{"formula": "cubic ordered NaIn0.5Ga0.5", "sg": "F-43m, No. 216", "xc": "r²SCAN", "atomic volume [Å3/atom]": 22.2}
{"formula": "hexagonal Y2ScB4N", "sg": "P63/mmc, No. 194", "xc": "r²SCAN", "atomic volume [Å3/atom]": 11.9}
{"formula": "monoclinic KGdGeS4", "sg": "P21, No. 4", "xc": "r²SCAN", "atomic volume [Å3/atom]": 25.9}
{"formula": "monoclinic Sr4SiI4", "sg": "C2/m, No. 12", "xc": "r²SCAN", "atomic volume [Å3/atom]": 42.2}